IrLa<sub>4</sub>SSe<sub>2</sub> (P2/m), neutral missing Ir atom (v<sub>Ir</sub>), 32-atom supercell, referenced to the pure elements by TM (remark: doubtful: it includes the strain energy of another functional's geometry) -> formation energy 1.17 eV
Ag<sub>4</sub>Ba<sub>2</sub>InSn<sub>3</sub> (P-4m2), neutral missing Sn atom (v<sub>Sn</sub>) (5-fold site), 30-atom supercell, referenced to the pure elements by r²SCAN -> formation energy 1.63 eV
dicobalt germanide (Co<sub>2</sub>Ge) (P4/nmm), neutral B interstitial (B<sub>i</sub>), 24-atom cell, Co-rich growth conditions by HSE06 (remark: doubtful: it includes the strain energy of another functional's geometry) -> formation energy 2.53 eV
Co<sub>4</sub>Hf<sub>3</sub>Si<sub>4</sub> (Immm), neutral Co-on-Si antisite defect (Co<sub>Si</sub>) (6-fold site), 33-atom supercell, referenced to the pure elements by HSE06 (remark: doubtful: it includes the strain energy of another functional's geometry) -> formation energy 4.11 eV
As<sub>2</sub>BaSrZn (Cmc2<sub>1</sub>), neutral Sr-on-Ba antisite defect (Sr<sub>Ba</sub>), 30-atom supercell, referenced to the pure elements by r²SCAN+D4 (remark: doubtful: it includes the strain energy of another functional's geometry) -> formation energy 0.17 eV
InGa2AlSb4 (P-42m), neutral Al vacancy, 32-atom cell, from the pure elements by HSE06 (remark: doubtful: it includes the strain energy of another functional's geometry) -> formation energy 3.13 eV
ordered K<sub>0.5</sub>Na<sub>0.5</sub>LiS (P4mm), neutral K-on-Na antisite defect (K<sub>Na</sub>), 24-atom supercell, referenced to the pure elements by GGA-PBEsol -> formation energy -0.17 eV
2H-niobium(IV) selenide (P6<sub>3</sub>/mmc), neutral missing Se atom (v<sub>Se</sub>), 24-atom cell, Se-rich growth conditions by PET-OMAD-S (machine-learned potential) (remark: doubtful: it includes the strain energy of another functional's geometry) -> formation energy 2.78 eV
MoTaTiW (F-43m), neutral Ti-on-W antisite defect (Ti<sub>W</sub>), 32-atom supercell, referenced to the pure elements by GGA-PBEsol -> formation energy 0.11 eV
Cs<sub>2</sub>H<sub>4</sub>Pd (P4<sub>2</sub>/mnm), neutral missing Pd atom (v<sub>Pd</sub>), 28-atom supercell, referenced to the pure elements by HSE06 -> formation energy 2.49 eV
Ag<sub>3</sub>SiTe<sub>4</sub> (Pmn2<sub>1</sub>), neutral missing Ag atom (v<sub>Ag</sub>) (site 1 of 2), 32-atom supercell, referenced to the pure elements by r²SCAN (remark: doubtful: it includes the strain energy of another functional's geometry) -> formation energy 0.61 eV
BiCr<sub>4</sub>Se<sub>8</sub> (R-3m), neutral B interstitial (B<sub>i</sub>), 26-atom supercell, referenced to the pure elements by r²SCAN -> formation energy 1.63 eV
Fe2Ni7 (P-31m), neutral Ni-on-Fe antisite, 27-atom cell, Ni-rich by GGA-PBEsol -> formation energy -0.23 eV
AlInSe<sub>3</sub> (Cmc2<sub>1</sub>), neutral In-on-Al antisite defect (In<sub>Al</sub>), 30-atom supercell, referenced to the pure elements by rVV10 -> formation energy 0.97 eV
Ca<sub>2</sub>O<sub>3</sub>V (Immm), neutral missing O atom (Va<sub>O</sub>) (site 2 of 2), 36-atom supercell, referenced to the pure elements by HSE06 (remark: doubtful: it includes the strain energy of another functional's geometry) -> formation energy 6.34 eV
ordered In<sub>0.625</sub>Ga<sub>0.375</sub>Te<sub>0.25</sub>Se<sub>0.75</sub> (P3m1), neutral Ga-on-In antisite defect (Ga<sub>In</sub>) (site 5 of 5), 48-atom supercell, referenced to the pure elements by HSE06+D3(BJ) (remark: doubtful: it includes the strain energy of another functional's geometry) -> formation energy 0.01 eV
CdCl<sub>6</sub>Na<sub>2</sub>Pb (R3), neutral missing Cl atom (v<sub>Cl</sub>) (site 1 of 2), 30-atom supercell, referenced to the pure elements by GGA-PBEsol -> formation energy 3.37 eV
LaNiRhSn<sub>2</sub> (P4/nmm), neutral Rh-on-Ni antisite defect (Rh<sub>Ni</sub>), 30-atom supercell, referenced to the pure elements by MACE-MPA-0 (machine-learned potential) -> formation energy -0.41 eV
BaGa<sub>2</sub>Ge<sub>2</sub> (Cmcm), neutral missing Ga atom (v<sub>Ga</sub>), 30-atom supercell, referenced to the pure elements by MACE-MPA-0 (machine-learned potential) -> formation energy 1.10 eV
Al<sub>4</sub>Cu<sub>4</sub>Mo<sub>3</sub> (Cm), neutral missing Al atom (v<sub>Al</sub>) (site 1 of 4), 33-atom supercell, referenced to the pure elements by SG4 (remark: doubtful: it includes the strain energy of another functional's geometry) -> formation energy 2.66 eV
AuPd<sub>2</sub>Sn (P4/mmm), neutral missing Au atom (v<sub>Au</sub>), 32-atom supercell, referenced to the pure elements by GGA-PBEsol -> formation energy 0.64 eV
MoN<sub>2</sub>Ti (P6<sub>3</sub>/mmc), neutral Ti-on-Mo antisite defect (Ti<sub>Mo</sub>), 32-atom supercell, referenced to the pure elements by GGA-PBEsol -> formation energy -2.30 eV
TiNbAlN (P-6m2), neutral Nb-on-Al antisite (next to 6 Al and 6 Ti), 32-atom cell, from the pure elements by r²SCAN -> formation energy 0.92 eV
NaAgIn2Te4 (I-4), neutral Na vacancy, 32-atom cell, from the pure elements by TM (remark: doubtful: it includes the strain energy of another functional's geometry) -> formation energy 2.36 eV
C<sub>2</sub>PSbSc<sub>4</sub> (P-6m2), neutral Sb-on-P antisite defect (Sb<sub>P</sub>), 32-atom supercell, referenced to the pure elements by HSE06 (remark: doubtful: it includes the strain energy of another functional's geometry) -> formation energy 1.29 eV
Ba<sub>3</sub>NaO<sub>6</sub>Sb (R-3c), neutral Na-on-Ba antisite defect (Na<sub>Ba</sub>), 44-atom supercell, referenced to the pure elements by LDA (remark: doubtful: it includes the strain energy of another functional's geometry) -> formation energy 4.73 eV
Cu<sub>4</sub>LaPt (F-43m), neutral missing La atom (v<sub>La</sub>), 24-atom supercell, referenced to the pure elements by PET-OMat-S (machine-learned potential) -> formation energy 3.54 eV
CuIr<sub>2</sub>Ta (I4/mmm), neutral missing Cu atom (v<sub>Cu</sub>), 32-atom supercell, referenced to the pure elements by HSE06 (remark: doubtful: it includes the strain energy of another functional's geometry) -> formation energy 1.86 eV
Cd<sub>4</sub>Hg<sub>2</sub>S<sub>5</sub>Te (C222), neutral Te-on-S antisite defect (Te<sub>S</sub>) (site 1 of 3), 24-atom supercell, referenced to the pure elements by HSE06 (remark: doubtful: it includes the strain energy of another functional's geometry) -> formation energy 0.44 eV
Pb4SnTe5 (Immm), neutral Pb vacancy (site 1 of 2), 30-atom cell, from the pure elements by WC (remark: doubtful: it includes the strain energy of another functional's geometry) -> formation energy 2.10 eV
Ge<sub>3</sub>La<sub>3</sub>Sc<sub>2</sub> (P6<sub>3</sub>/mcm), neutral N interstitial (N<sub>i</sub>), 32-atom supercell, referenced to the pure elements by rev-vdW-DF2 (remark: doubtful: it includes the strain energy of another functional's geometry) -> formation energy -3.17 eV
S<sub>2</sub>Se<sub>6</sub>TaW<sub>3</sub> (Pmm2), neutral missing Se atom (v<sub>Se</sub>) (site 1 of 3), 24-atom supercell, referenced to the pure elements by vdW-DF2 (remark: doubtful: it includes the strain energy of another functional's geometry) -> formation energy 1.90 eV